Calculated properties

Formula  Symmetry  System  Theory  Calculated bandgap [eV]
orthorhombic K₄IBrCl₂F₄  Amm2, #38  (001) biaxial strain, ε = -1.5%  r2SCAN meta-GGA  2.23